zircon-type ZrSiO<sub>4</sub>, P-for-O substitution (PO); DFT (r2SCAN); on-site magnetic moment of P in the 0 charge state, integrated over the PAW sphere: 0.38 μB